First-principles data

r2SCAN+rVV10 run on clean (111) surface of copper, reaction [C6H5S]* + RuO4 → [C6H5S]ORuO3* at a full inhibitor layer of benzenethiol (bound by PhSH → C6H5S* + ½ H2; 5.4 per nm²), less one molecule per cell,, 1.48 nm² cell (remark: not checked against measurements) finished: ΔEr for forming the adsorbed products from the non-interacting reactants = -2.06 eV
optB88-vdW//rev-vdW-DF2 run on the reaction CH3C(O)CHC(CH2)O* + O* → CH2C(O)CHC(CH2)O* + OH* on Ru(10-15) (remark: not checked against measurements) finished: reaction energy for separately adsorbed reactants and products = -0.23 eV
r2SCAN+rVV10 run on bare TiN(100), reaction SiMe3(NEt2) → C7H18NSi* + H* (by C-H scission, on the surface's metal atoms; SiMe3(NEt2) = (diethylamino)trimethylsilane), 1.16 nm² cell (remark: not checked against measurements) finished: reaction energy before product desorption, relative to the separated reactants, with the surface annealed = -0.26 eV
r2SCAN+rVV10//rev-vdW-DF2 run on *Co(CO)3(NO) decomposition to *Co(CO)3 + *NO over the Si-terminated (111) facet of CoSi2 already covered by 2.7 O adatoms per nm², 1.12 nm² cell (remark: this method puts whole depositions too far uphill; the surface itself rearranges) finished: reaction energy for separately adsorbed reactants and products = -2.25 eV